{"compound": "AlN", "space_group": "P42/mnm", "system": "(110) surface, 16.8 Å film", "method": "AM05", "remark": "doubtful: it includes the strain energy of another functional's geometry", "surface energy [J m-2]": 2.7}
{"compound": "K2NiF4-type Ba2SnO4", "system": "Nb-on-Sn substitution (NbSn), sublattice concentration 1/5", "method": "DFT (r2SCAN)", "net spin magnetic moment per cell [μB]": 1, "maximum local spin moment [μB]": 0.534}
{"compound": "In4N2PAs", "space_group": "P3m1", "system": "Ge-on-P substitution (GeP), sublattice concentration 1/4", "method": "r²SCAN+SOC", "near-Fermi-level density of states (DOS, window half-width ≈ 0.4 eV) [states/eV per atom]": 0.138}
{"compound": "Sc3Au2Zn4", "space_group": "C2/m", "method": "MACE-MPA-0 (machine-learned potential)", "atomic volume [Å^3/atom]": 18}
{"compound": "Cr2NiB2", "space_group": "Immm", "system": "Co-on-Ni substitution (CoNi), sublattice concentration 1/7", "method": "DFT (PBEsol)", "substitution energy [eV]": -0.1}
{"compound": "AgAl3 (001) surface", "space_group": "Pmmn", "system": "slab thickness = 11.1 Å", "method": "DFT (r2SCAN)", "remark": "doubtful", "electron work function [eV]": 4.1}
{"compound": "Ag2SnBiTe4", "space_group": "P2/m", "method": "DFT (PBEsol)", "near-Fermi-level density of states (DOS, window half-width ≈ 0.4 eV) [states/eV per atom]": 0.340}
{"compound": "RhNiAl2", "space_group": "P4/mmm", "system": "Ge substituting for Al (site 1 of 2), 1 in 12", "method": "DFT (LDA)", "near-Fermi-level density of states (DOS, window half-width ≈ 0.4 eV) [states/eV per atom]": 0.495}
{"compound": "VSnS4", "space_group": "Imma", "system": "(110) surface, 4.9 Å film", "method": "r²SCAN+rVV10", "remark": "doubtful", "spin polarization near the Fermi level [%]": 29.63}
{"compound": "Mo3Pt2Cu3", "space_group": "P-4m2", "system": "neutral antisite Mo on the Cu sublattice (MoCu) (next to 4 Cu, 4 Mo and 4 Pt), 32-atom supercell", "method": "BLYP", "near-Fermi-level density of states (DOS, window half-width ≈ 0.4 eV) [states/eV per atom]": 0.660}
{"compound": "MoNb2AlC3", "space_group": "Cm", "method": "PET-MAD-S 1.6 (machine-learned potential)", "atomic volume [Å^3/atom]": 12}
{"compound": "Mn3Ni2", "space_group": "P4/mmm", "method": "DFT (PBEsol)", "remark": "doubtful", "formation energy [eV atom⁻¹]": 0.1}
{"compound": "TiW3 (010) surface", "space_group": "Immm", "system": "slab thickness = 4.4 Å", "method": "SevenNet-0 (machine-learned potential)", "surface energy [J m-2]": 2.8}
{"compound": "Te", "space_group": "P3121", "system": "(0001) surface, 6.0 Å film", "method": "DFT (LDA)", "conduction band minimum below the vacuum level [eV]": 5.1, "measured": "Te (P3121): electron affinity = 4.6 eV"}
{"compound": "CdS (11-20) surface", "space_group": "R3m", "system": "slab thickness = 6.2 Å", "method": "DFT (LDA)", "ionisation energy [eV]": 6.2, "measured": "CdS (P63mc): ionisation energy = 7.21 eV"}
{"compound": "Mg2CdZn3S6", "space_group": "Cm", "system": "Br-on-S substitution (BrS) (next to 2 Cd and 2 Zn), sublattice concentration 1/12", "method": "r²SCAN+D3(BJ)", "remark": "doubtful: the moment doesn't fit the electron count, so bands are partly filled on this k-mesh", "net spin magnetic moment per cell [μB]": 0.889, "maximum local spin moment [μB]": 0.091}
{"compound": "In2Ga6AsSb7", "space_group": "Cm", "system": "neutral Sb vacancy (VSb) (site 1 of 7), 48-atom host supercell, chemical potentials taken from the elemental phases", "method": "optB86b-vdW", "remark": "doubtful: it includes the strain energy of another functional's geometry", "ΔE_f [eV]": 2.4}
{"compound": "Ga5Al2Sb7", "space_group": "Cm", "system": "Cd-on-Ga substitution (CdGa) (site 2 of 5), sublattice concentration 1/15", "method": "TASK", "theoretical largest spacing between adjacent energy levels near the Fermi level [eV]": 0.560, "theoretical HOMO-LUMO energy gap ΔE_HL [eV]": 0.000}
{"compound": "Rh4As4TeSe3", "space_group": "R3", "method": "hybrid DFT (HSE06)", "density ρ [g/cm3]": 8.295, "mean nearest-neighbour distance [Å]": 2.451, "lattice constant a [Å]": 8.511, "unit-cell parameter c [Å]": 10.30, "mean interatomic distance between tellurium and its 4 nearest neighbouring atoms [Å]": 2.556, "mean interatomic distance between selenium and its 4 nearest neighbouring atoms [Å]": 2.502}
{"compound": "In4AlGa5As8Bi2", "space_group": "C2", "method": "PET-OMat-S (machine-learned potential)", "bulk modulus B_0 [GPa]": 48}
{"compound": "TaV3Ga2C2 (11-20) surface", "space_group": "P3m1", "system": "slab thickness = 7.4 Å", "method": "r²SCAN+D3(BJ)-ATM", "near-Fermi-level density of states (DOS, window half-width ≈ 0.2 eV) [states/eV per atom]": 0.657}
{"compound": "NiSiP2", "space_group": "P3m1", "method": "DFT (PBEsol)", "remark": "without LO-TO splitting", "maximum zone-center phonon frequency (no LO-TO splitting) [cm⁻¹]": 540}
{"compound": "MgP2", "space_group": "Pna2_1", "method": "DFT (r2SCAN)", "lattice constant a [Å]": 9.832, "b-axis lattice constant [Å]": 5.362, "unit-cell parameter c [Å]": 5.230, "density ρ [g/cm3]": 2.078, "mean nearest-neighbour distance [Å]": 2.290, "mean interatomic distance between phosphorus and its 2 nearest neighbouring atoms [Å]": 2.187}
{"compound": "2H-AgAlO2", "system": "vanadium-on-Ag substitution, sublattice concentration 1/8", "method": "DD-r²SCANH", "remark": "doubtful: the run may have ended in a false, metastable or unconverged electronic or spin state", "theoretical largest spacing between adjacent energy levels near the Fermi level [eV]": 0.778, "net spin magnetic moment per cell [μB]": 2, "maximum local spin moment [μB]": 2.308, "measured": "undoped AgAlO2 (orthorhombic β, Pna21): band gap = 2.95 eV"}
{"compound": "Zn2SnGeAs4 (100) surface", "space_group": "I-4", "system": "slab thickness = 5.7 Å", "method": "DFT (PBEsol)", "conduction band minimum below the vacuum level [eV]": 4.8}
{"compound": "ZrTi4VN6", "space_group": "P1", "system": "neutral N vacancy (Vac_N) (next to 3 Ti, 2 V and 1 Zr), 36-atom host supercell, chemical potentials taken from the elemental phases", "method": "PET-OMat-S (machine-learned potential)", "ΔE_f [eV]": 2.3}
{"compound": "Mg6Y3ScCo4", "space_group": "Cm", "method": "HSEsol+SOC", "remark": "doubtful: it includes the strain energy of another functional's geometry", "ΔE_mix vs. Cmmm Mg3Y2Co2 and Cmmm Mg3Sc2Co2 [meV/atom]": 10.43}
{"compound": "Ti3NiS6 (11-20) surface", "space_group": "R-3", "system": "slab thickness = 8.6 Å", "method": "DFT (r2SCAN)", "surface energy [J m-2]": 0.6}
{"compound": "BaRhPd2Ga4", "space_group": "R-3m", "system": "neutral Ba interstitial, 32-atom cell, from the pure elements", "method": "DFT (r2SCAN)", "ΔE_f [eV]": 3.3}
{"compound": "Sr2CN2ClBr", "space_group": "Cm", "method": "hybrid DFT (HSE06)", "lattice constant a [Å]": 9.782, "b-axis lattice constant [Å]": 4.310, "unit-cell parameter c [Å]": 7.484, "lattice angle β of the conventional cell [°]": 97.26}
{"compound": "Ba3MnN3", "space_group": "P6_3/m", "method": "r²SCAN+SOC", "net magnetization [μ_B/atom]": 0.1}
{"compound": "AlBP2 (100) surface", "space_group": "Pmn2_1", "system": "slab thickness = 5.2 Å", "method": "HISS", "conduction band minimum below the vacuum level [eV]": 4.6}